When the reaction Mo(cht)(CO)3 → Mo(cht)(CO)2* + CO (Mo(cht)(CO)3 = tricarbonyl(cycloheptatriene)molybdenum) on amorphous SiO2 with 4.1 OH per nm² (1.45 nm² cell) is calculated with r2SCAN+rVV10 (remark: this method missed its lab check on barriers; one patch of a glass that a learned potential made; the slab has a lower form), the activation barrier (from the adsorbed state) is 1.83 eV and the transition-state energy (relative to the separated reactants) is 0.68 eV.